Simulation summary

With r2SCAN meta-GGA, we obtain for orthorhombic iron tetraphosphide in C2221 a root-mean-square displacement of Fe along one axis at 0 K of 0.034 Å and a root-mean-square displacement of P along one axis at 0 K of 0.042 Å.

Calculations on orthorhombic LaScS3 in Pnma with r2SCAN meta-GGA yield a root-mean-square displacement of La along one axis at 0 K of 0.037 Å, a root-mean-square displacement of Sc along one axis at 0 K of 0.046 Å and a root-mean-square displacement of S along one axis at 0 K of 0.051 Å.

Calculations on monoclinic BaBr2·2H2O in C2/c with r2SCAN meta-GGA yield a root-mean-square displacement of Ba along one axis at 0 K of 0.044 Å, a root-mean-square displacement of O along one axis at 0 K of 0.075 Å, a root-mean-square displacement of H along one axis at 0 K of 0.152 Å and a root-mean-square displacement of Br along one axis at 0 K of 0.054 Å.

With r2SCAN+U, we obtain for tetragonal CrTiWO6 in P42nm a root-mean-square displacement of Cr along one axis at 0 K of 0.035 Å, a root-mean-square displacement of Ti along one axis at 0 K of 0.040 Å, a root-mean-square displacement of W along one axis at 0 K of 0.027 Å and a root-mean-square displacement of O along one axis at 0 K of 0.052 Å.

With r2SCAN+rVV10, we obtain for rhombohedral SrBi2Se4 in R-3m a root-mean-square displacement of Sr along one axis at 0 K of 0.043 Å, a root-mean-square displacement of Bi along one axis at 0 K of 0.038 Å and a root-mean-square displacement of Se along one axis at 0 K of 0.045 Å.

With r2SCAN+U, we obtain for orthorhombic ZnInMoO4 in Imma a root-mean-square displacement of Zn along one axis at 0 K of 0.041 Å, a root-mean-square displacement of In along one axis at 0 K of 0.033 Å, a root-mean-square displacement of Mo along one axis at 0 K of 0.032 Å and a root-mean-square displacement of O along one axis at 0 K of 0.052 Å.

With r2SCAN+rVV10, we obtain for NiAs-type magnesium telluride a root-mean-square displacement of Mg along one axis at 0 K of 0.065 Å and a root-mean-square displacement of Te along one axis at 0 K of 0.040 Å.

With r2SCAN meta-GGA, we obtain for cubic ThPtSn in F-43m a root-mean-square displacement of Th along one axis at 0 K of 0.028 Å, a root-mean-square displacement of Pt along one axis at 0 K of 0.034 Å and a root-mean-square displacement of Sn along one axis at 0 K of 0.036 Å.

With r2SCAN+rVV10, we obtain for monoclinic Cu2MgSiTe3S in Cm a root-mean-square displacement of Cu along one axis at 0 K of 0.053 Å, a root-mean-square displacement of Mg along one axis at 0 K of 0.063 Å, a root-mean-square displacement of Si along one axis at 0 K of 0.050 Å, a root-mean-square displacement of Te along one axis at 0 K of 0.040 Å and a root-mean-square displacement of S along one axis at 0 K of 0.052 Å.